| Formula | Symmetry | Functional | Magnetic moment per atom [μB/atom] |
|---|---|---|---|
| Bi2Ga6Ir8Ba | P4/mmm | r²SCAN | 0.00 |